Calculated properties

C9H8BrNS (space group P-1) was studied in r2SCAN+D3(BJ) (remark: doubtful), where its mean electron effective mass equals 3.47 electron masses.

Within HSE06 hybrid DFT, K3TeO3F3 (space group R3) is found to have a lattice constant a of 6.291 Å, a lattice constant c of 15.37 Å, a density of 3.309 g/cm³, a mean distance to the nearest neighbour of 2.146 Å, a shortest distance from F to its first shell of neighbours of 2.014 Å and a longest distance from F to its first shell of neighbours of 2.014 Å.

Sr3Mg2P4 (space group C2/m) was studied in PET-OMat-S (machine-learned potential), where its formation energy equals -1.0 eV per atom.

Within r2SCAN meta-GGA, Hf4Ru3Co (space group Pmmm) ((001) biaxial strain, ε = -1%) is found to have a net magnetic moment of 0.2 μB per atom.

Within r2SCAN meta-GGA, MoMn2B4 (space group Immm) is found to have a lattice constant a of 3.007 Å, a lattice constant b of 3.087 Å, a lattice constant c of 12.90 Å, a density of 6.908 g/cm³ and a mean distance to the nearest neighbour of 1.968 Å.

Within SevenNet-0 (machine-learned potential), RbZnInCl6 (space group P312) (remark: without LO-TO splitting) is found to have a highest zone-center phonon frequency of 242 cm⁻¹.

Within HSE06 hybrid DFT, W2Ru7Ni (space group P3m1) is found to have a density of states within about 0.2 eV of the Fermi level of 0.666 states/eV per atom.

VS2 (space group P42/mnm) (sheared by +1.12% between the [001] and [110] axes) was studied in DFT (PBEsol), where its density of states within about 0.2 eV of the Fermi level equals 0.813 states/eV per atom, its energy relative to the unstrained cell equals 0.434 meV/atom and its shear stress equals 0.781 GPa.

MgTiZn (space group P4/nmm) was studied in PET-OMat-S (machine-learned potential), where its bulk modulus equals 63 GPa.

Within r2SCAN+rVV10, Hf3Zr6Ti3Fe2Se4 (space group P31m) (at 1.5 GPa) is found to have a density of states within about 0.4 eV of the Fermi level of 0.706 states/eV per atom.

Ba2CoZnN (space group P4/mmm) was studied in HSE06 hybrid DFT, where its density of states within about 0.2 eV of the Fermi level equals 0.466 states/eV per atom, its shear modulus (Hill average) equals 27.52 GPa, its Young's modulus (Hill average) equals 70.97 GPa, its elastic constant C11 equals 92.80 GPa, its elastic constant C12 equals 22.46 GPa and its elastic constant C13 equals 18.98 GPa.

Within HISS, AuBiTe (space group C2/c) (cell parameters taken from AuSbTe) is found to have a calculated band gap of 0.6 eV.